Calculated properties

At the r2SCAN+rVV10 level, a gain peak (mostly the O-H stretch of weakly hydrogen-bonded OH bonded to Si; the lower in wavenumber of 2 such) in the infrared difference spectrum (after less before, reacting groups only, field normal to the surface, 20 cm-1 line width) of the step Sn-O-H* + HfCl4 → Sn-O-HfCl3* + HCl (earlier: SnCl4 binds at O-H and loses Cl as HCl, then H2O replaces the grafted group's Cl with OH, releasing HCl (three times)) on low-cristobalite SiO$_2$(101) (single-silanol coverage: 4.9 nm⁻²) (cell area 1.6 nm²) (remark: not checked against measurements; the product may have lower forms) shows a height-matched single-line IR intensity gained per simulation cell of 170 km/mol.

According to r2SCAN+rVV10, a gain peak (mostly the O-H stretch of OH bonded to two Al) in the infrared difference spectrum (after less before, reacting groups only, field normal to the surface, 20 cm-1 line width) of the step O-SiMe3* + TiCl4 → O-TiCl3* + SiMe3Cl (earlier: SiMe3(NMe2) binds at O-H and loses NMe2 as HNMe2) on hydroxylated α-Al2O3(0001), with 15.3 bridging OH per nm² (1.4 nm² cell) (remark: not checked against measurements; the product may have lower forms) has a height-matched single-line IR intensity gained per simulation cell of 13 km/mol.

At the r2SCAN+rVV10 level, a gain peak (mostly the Si-H stretch of SiH bonded to two C and Si) in the infrared difference spectrum (after less before, reacting groups only, field normal to the surface, 20 cm-1 line width) of the step CH3(g) + H* → CH4(g) (at a surface Si atom) on H-covered 3C-SiC(001)-2×1 (1.5 nm² cell) (remark: not checked against measurements; the product may have lower forms) shows a height-matched single-line IR intensity gained per simulation cell of 12 km/mol.

At the r2SCAN+rVV10 level, a gain peak (mostly the C-H stretch of CH3 bonded to N; the highest in wavenumber of 3 such) in the infrared difference spectrum (after less before, reacting groups only, field normal to the surface, 20 cm-1 line width) of the step SiMe3* → SiMe2* + Me* (earlier: SiMe3(NMe2) dissociates at its bond to NMe2) on bare Ru(0001) (1.0 nm² cell) (remark: not checked against measurements; the product may have lower forms) shows a height-matched single-line IR intensity gained per simulation cell of 2.0 km/mol.